Computed values

crystal	symmetry	system	method	result
WRu5(10-10)	P-62m	12.2 Å thin film	PBEsol	surface energy 3.63 J/m²
Zr4ZnIn	C2/m	(110) surface, 14.5 Å film	vdW-DF-C09	density of states within about 0.2 eV of the Fermi level 0.787 states/eV per atom